[r2SCAN+rVV10] wurtzite AlN with Gd on 25% of the cation sites, stress-free, one quasi-random Al36Gd12N48 cell (remark: not checked against measurements): lattice constant a = 3.287 Å, lattice constant c = 5.167 Å
[rev-vdW-DF2] the reaction COOH* → CO* + OH* on Ir(211) (remark: this method missed its lab check): activation barrier from the adsorbed reactant = 0.43 eV
[rev-vdW-DF2 on r2SCAN+rVV10 geometries] hydrogenated amorphous carbon (a-C:H, 36 at.% H, C96H54 cell), one Cl2 molecule (remark: not checked against measurements; the glass is a bond-switching model; for the intact gas, which may also react with the glass): solution energy at the lowest site (from the free gas, negative if bound, median over 5 cells) = 1.62 eV
[HSE06 + Boltzmann transport with a constant mean free path] Sc3TlC (Pm-3m), r2SCAN structure (remark: the same calculation in r2SCAN missed its lab check; its Fermi surface is small, so slight doping could change this greatly): ordinary weak-field Hall coefficient at 295 K (negative if electron-like) = -263 ×10⁻¹⁰ m³/C